At the r²SCAN level, the (151) facet of tantalum gallium silicide TaGaSi (Cmcm) shows a work function of 4.29 eV.
According to r²SCAN, Ca₂YAl₃Hf₂O₁₂ (I4₁/acd) has a density of 5.51 g/cm³, an energy above competing phases of -14 meV/atom and a cohesive energy of 6.88 eV/atom.
At the r²SCAN level, SrCaBN₂F (R3m) shows a net moment of 0.00 μB/atom.
At the r²SCAN level, intermetallic Rh₂InPb (Fm3̄m) shows a volume of 17.6 Å³/atom.
According to HSE, CaPrAlO4 (I4mm) (remark: 4f levels left out) has a calculated least direct gap of 5.06 eV and a calculated band gap with spin-orbit coupling of 4.50 eV.
At the HSE level, the copper iron indium selenide Cu₂FeInSe₄ (I4̄2m) shows a calculated least direct gap of 1.22 eV.
According to HSE06, as a correction to r²SCAN+rVV10, the (100) surface of BaH2S4 (P21) has an ionisation energy by HSE06 at the most stable face of 5.05 eV and an electron affinity by HSE06 of 2.40 eV.
At the HSE06, as a correction to r²SCAN level, the (111) facet of rubidium magnesium oxide Rb₆Mg₂O₅ (P4₂/mnm) (remark: a learned potential puts a cut that couldn't be used 0.06 J/m² lower) shows an ionisation energy by HSE06 at the most stable face of 3.23 eV and an electron affinity by HSE06 of 0.40 eV.
At the r²SCAN+rVV10 level, ottemannite Sn₂S₃ (Pnma) shows a density of 4.67 g/cm³, an energy above competing phases of -1 meV/atom and a cohesive energy of 3.76 eV/atom. Experimentally, it has a density of 4.806 g/cm³ (ottemannite, calculated from X-ray cell).
According to r²SCAN, the yttrium ruthenium telluride Y₃RuTe₂ (C2/m) has a bulk modulus of 65 GPa.
According to r²SCAN, the intermetallic Dy₂Au₂Sn (101) surface (P4₂/mnm) (remark: on (101), next to Au, Dy and Sn) has a barrier to splitting adsorbed N2 in r2SCAN of 1.42 eV, a barrier to splitting gaseous N2 in r2SCAN of 0.79 eV and a transition-state energy for splitting N2 in r2SCAN of 0.79 eV.
At the r²SCAN level, SnNb2O6 (C2/c) shows a net moment of 0.00 μB/atom.
According to r²SCAN, the intermetallic TaCo₃ (101̄0) surface (P6₃/mmc) has a surface energy of 2.75 J/m2.
According to G0W0 from r²SCAN, before the exciton, the lithium barium tin sulfide Li₂BaSnS₄ (I4̄2m) has a calculated band gap by G0W0, before the exciton of 4.33 eV.
At the r²SCAN level, intermetallic Ti₂ZnPb (Cmmm) shows a density of 7.35 g/cm³, a cohesive energy of 3.34 eV/atom and a states at Fermi level of 0.558 per eV per atom.
At the r²SCAN level, FeV3N4 (P63/mmc) shows a volume of 8.5 Å³/atom.
At the r²SCAN level, the Na₂CaTeBr₂ (010) surface (Ibam) (against: InP) (remark: from the mean of two faces 0.6 eV apart) shows a semilocal ionisation energy of 4.82 eV and a semilocal electron affinity of 1.64 eV.
At the r²SCAN level, the barium aluminum niobium oxide Ba₂AlNbO₆ (P6₃/mmc) shows a bulk modulus of 157 GPa.
At the r²SCAN level, the (100) facet of sodium niobium oxide NaNbO₃ (Pnma) shows a surface energy of 1.06 J/m2.
At the r²SCAN+rVV10 level, the sodium tin antimonide NaSn₂Sb₂ (R3̄m) shows an energy of formation of -0.19 eV/atom.
According to r²SCAN, the CdB₂O₄ (110) surface (I4̄) has a surface energy of 0.88 J/m2.
At the RPBE level, the (100) facet of silver antimonide Ag₃Sb (Pmmn) (slab: large) shows an adsorption energy of S by RPBE of -0.17 eV.
According to r²SCAN+rVV10, RaAc₁₁Sb₄Te₈ (Pmmm) has a net moment of 0.00 μB/atom.
According to derived from a search for surface states (r²SCAN), BaSrCu₂TeSeF₂ (P4/nmm) (remark: may differ on a face or cut of like energy) has a share of the crystal's semilocal gap that the face keeps of 75 %.